Relaxed structures from a DFT study of Pt2Si (I4/mmm); in shear on (010) along [100]

They can include metastable forms, forms that only their symmetry keeps from distorting, and reference structures, such as a clean host or a free molecule. Many lattices were held, and may come from another functional.

The crystal (Pt2Si), relaxed in r2SCAN with its shear strain held at 1.4% and its other strains free:
{"group": "C2/m", "cell": {"a": 5.539, "b": 5.956, "c": 3.943, "beta": 134.58}, "sites": [["Pt", "4g", 0, 0.25, 0], ["Si", "2c", 0, 0, 0.5]]}

The crystal (Pt2Si), relaxed in r2SCAN with its shear strain held at 3.5% and its other strains free:
{"group": "C2/m", "cell": {"a": 5.488, "b": 5.947, "c": 3.942, "beta": 133.88}, "sites": [["Pt", "4g", 0, 0.2502, 0], ["Si", "2c", 0, 0, 0.5]]}

The crystal (Pt2Si), relaxed in r2SCAN with its shear strain held at 2.45% and its other strains free:
{"group": "C2/m", "cell": {"a": 5.513, "b": 5.953, "c": 3.942, "beta": 134.24}, "sites": [["Pt", "4g", 0, 0.2501, 0], ["Si", "2c", 0, 0, 0.5]]}

The crystal (Pt2Si), relaxed in r2SCAN with its shear strain held at 2.98% and its other strains free:
{"group": "C2/m", "cell": {"a": 5.5, "b": 5.95, "c": 3.942, "beta": 134.06}, "sites": [["Pt", "4g", 0, 0.2502, 0], ["Si", "2c", 0, 0, 0.5]]}

The crystal (Pt2Si), relaxed in r2SCAN with its shear strain held at 3.94% and its other strains free:
{"group": "C2/m", "cell": {"a": 5.479, "b": 5.941, "c": 3.942, "beta": 133.72}, "sites": [["Pt", "4g", 0, 0.2503, 0], ["Si", "2c", 0, 0, 0.5]]}

The crystal (Pt2Si), relaxed in PBEsol with its shear strain held at 1.4% and its other strains free:
{"group": "C2/m", "cell": {"a": 5.521, "b": 5.942, "c": 3.93, "beta": 134.58}, "sites": [["Pt", "4g", 0, 0.25, 0], ["Si", "2c", 0, 0, 0.5]]}

The crystal (Pt2Si), relaxed in PBEsol with its shear strain held at 3.5% and its other strains free:
{"group": "C2/m", "cell": {"a": 5.47, "b": 5.932, "c": 3.929, "beta": 133.88}, "sites": [["Pt", "4g", 0, 0.2503, 0], ["Si", "2c", 0, 0, 0.5]]}

The crystal (Pt2Si), relaxed in PBEsol with its shear strain held at 2.45% and its other strains free:
{"group": "C2/m", "cell": {"a": 5.495, "b": 5.938, "c": 3.93, "beta": 134.24}, "sites": [["Pt", "4g", 0, 0.2501, 0], ["Si", "2c", 0, 0, 0.5]]}

The crystal (Pt2Si), relaxed in PBEsol with its shear strain held at 2.98% and its other strains free:
{"group": "C2/m", "cell": {"a": 5.482, "b": 5.936, "c": 3.929, "beta": 134.06}, "sites": [["Pt", "4g", 0, 0.2502, 0], ["Si", "2c", 0, 0, 0.5]]}

The crystal (Pt2Si), relaxed in PBEsol with its shear strain held at 3.94% and its other strains free:
{"group": "C2/m", "cell": {"a": 5.462, "b": 5.925, "c": 3.931, "beta": 133.73}, "sites": [["Pt", "4g", 0, 0.2503, 0], ["Si", "2c", 0, 0, 0.5]]}

The crystal (Pt2Si), relaxed in RPBE with its shear strain held at 1.4% and its other strains free:
{"group": "C2/m", "cell": {"a": 5.603, "b": 6.047, "c": 3.989, "beta": 134.58}, "sites": [["Pt", "4g", 0, 0.25, 0], ["Si", "2c", 0, 0, 0.5]]}

The crystal (Pt2Si), relaxed in RPBE with its shear strain held at 3.5% and its other strains free:
{"group": "C2/m", "cell": {"a": 5.552, "b": 6.038, "c": 3.987, "beta": 133.86}, "sites": [["Pt", "4g", 0, 0.2503, 0], ["Si", "2c", 0, 0, 0.5]]}

The crystal (Pt2Si), relaxed in RPBE with its shear strain held at 2.45% and its other strains free:
{"group": "C2/m", "cell": {"a": 5.576, "b": 6.044, "c": 3.988, "beta": 134.24}, "sites": [["Pt", "4g", 0, 0.2501, 0], ["Si", "2c", 0, 0, 0.5]]}

The crystal (Pt2Si), relaxed in RPBE with its shear strain held at 2.98% and its other strains free:
{"group": "C2/m", "cell": {"a": 5.564, "b": 6.041, "c": 3.987, "beta": 134.05}, "sites": [["Pt", "4g", 0, 0.2502, 0], ["Si", "2c", 0, 0, 0.5]]}

The crystal (Pt2Si), relaxed in RPBE with its shear strain held at 3.94% and its other strains free:
{"group": "C2/m", "cell": {"a": 5.546, "b": 6.025, "c": 3.99, "beta": 133.71}, "sites": [["Pt", "4g", 0, 0.2503, 0], ["Si", "2c", 0, 0, 0.5]]}
